Sr₂Sb₂Te (I4/mmm), (100) facet, 4.3 Å slab
functional: SevenNet-0 (machine-learned potential)
surface energy: 0.22 J/m2

6R-calcium disilicide, (112̄0) facet, 7.7 Å slab
functional: mBEEF
remark: doubtful: it includes the strain energy of another functional's geometry
surface energy: 0.99 J/m2

La₅Ir₂ (C2/c), (001) facet, 3.6 Å slab
functional: DFT (PBEsol)
surface energy: 0.98 J/m2

YRe₄Si₂ (P4₂/mnm), (001) facet, 8.2 Å slab
functional: SG4
remark: doubtful: it includes the strain energy of another functional's geometry
surface energy: 3.14 J/m2

SrZn₂GeSi (I4mm), (100) facet, 6.5 Å slab
functional: N12
remark: doubtful: it includes the strain energy of another functional's geometry
surface energy: 0.91 J/m2

Co₂NiCu₂ (R3̄m), (101̄1) facet, 4.3 Å slab
functional: DFT (PBEsol)
surface energy: 2.44 J/m2

L12 Ni3Fe (Pm-3m), (311) surface, 5.3 Å film
functional: hybrid DFT (HSE06)
remark: doubtful: it includes the strain energy of another functional's geometry
surface energy: 2.32 J/m2

ZrCd₃ (Pm3̄m), (111) facet, 7.5 Å slab
functional: SevenNet-0 (machine-learned potential)
surface energy: 0.83 J/m2

Hf₄FeSi (P4/mcc), (101) facet, 6.1 Å slab
functional: DFT (r2SCAN)
surface energy: 2.10 J/m2

Ti2TaMo3 (P3m1), (11-20) surface, 6.8 Å film
functional: SevenNet-l3i5 (machine-learned potential)
surface energy: 1.98 J/m2

NbIr3 (P63/mmc), (0001) surface, 8.9 Å film
functional: HSEsol
remark: doubtful: it includes the strain energy of another functional's geometry
surface energy: 3.24 J/m2

SrNi₄Ga₂ (I4/mcm), (101) facet, 7.9 Å slab
functional: r²SCAN+rVV10
surface energy: 1.55 J/m2

Cd₄HgS₄Te (Cm), (010) facet, 4.2 Å slab
functional: PET-MAD-S 1.6 (machine-learned potential)
surface energy: 0.31 J/m2

Nb₂W₅ (R3̄m), (101̄1) facet, 7.6 Å slab
functional: mBEEF
remark: doubtful: it includes the strain energy of another functional's geometry
surface energy: 3.49 J/m2

Ag₅Cu₃ (R3m), (112̄0) facet, 5.6 Å slab
functional: DFT (PBEsol)
surface energy: 1.28 J/m2

ZrIrP (P6̄2m), (101̄0) facet, 22.1 Å slab
functional: PET-MAD-S 1.6 (machine-learned potential)
surface energy: 2.30 J/m2

BaLa₂Co (P3̄m1), (112̄0) facet, 4.1 Å slab
functional: hybrid DFT (HSE06)
remark: doubtful: it includes the strain energy of another functional's geometry
surface energy: 0.68 J/m2

KAuCl₂ (C2/m), (100) facet, 8.1 Å slab
functional: WC
remark: doubtful: it includes the strain energy of another functional's geometry
surface energy: 0.05 J/m2

VNi₂Ga (P4/mmm), (110) facet, 7.4 Å slab
functional: GAM
remark: doubtful: it includes the strain energy of another functional's geometry
surface energy: 2.10 J/m2

Zr₆GeBi₂ (P6̄2m), (101̄0) facet, 13.2 Å slab
functional: HISS
remark: doubtful: it includes the strain energy of another functional's geometry
surface energy: 1.47 J/m2

HgAs₂ (P3̄m1), (112̄0) facet, 7.4 Å slab
functional: optB88-vdW
remark: doubtful: it includes the strain energy of another functional's geometry
surface energy: 0.48 J/m2

Ti₃Bi (I4/mcm), (101) facet, 11.8 Å slab
functional: DFT (LDA)
remark: doubtful: it includes the strain energy of another functional's geometry
surface energy: 1.70 J/m2

β-HCoO₂, (112̄0) facet, 11.4 Å slab
functional: r²SCAN+rVV10
surface energy: 2.02 J/m2

MnPbTeO₆ (P312), (112̄0) facet, 7.7 Å slab
functional: hybrid DFT (HSE06)
remark: not the ground state
surface energy: 1.05 J/m2

Nb₄NiP (P4/mcc), (101) facet, 5.8 Å slab
functional: HISS
remark: doubtful: it includes the strain energy of another functional's geometry
surface energy: 2.58 J/m2

MnRhP (Pnma), (010) facet, 7.2 Å slab
functional: DFT (PBEsol)
surface energy: 2.06 J/m2

In₂GeSTe₂ (P3m1), (112̄0) facet, 4.1 Å slab
functional: DFT (PBEsol)
surface energy: 0.18 J/m2

DyTaO4 (P2/c), (010) surface, 5.4 Å film
functional: DFT (r2SCAN)
remark: not the ground state
surface energy: 0.79 J/m2

PbClI (P4/nmm), (100) facet, 11.8 Å slab
functional: hybrid DFT (HSE06)
surface energy: 0.05 J/m2

RuAsSe (P2₁/c), (001) facet, 5.7 Å slab
functional: PET-OMat-S (machine-learned potential)
surface energy: 0.77 J/m2

SrScAs (P4/nmm), (100) surface, 6.4 Å film
functional: hybrid DFT (HSE06)
remark: doubtful: it includes the strain energy of another functional's geometry
surface energy: 0.76 J/m2

Y₄TaN₅ (I4), (110) facet, 10.5 Å slab
functional: PET-OMat-S (machine-learned potential)
surface energy: 1.41 J/m2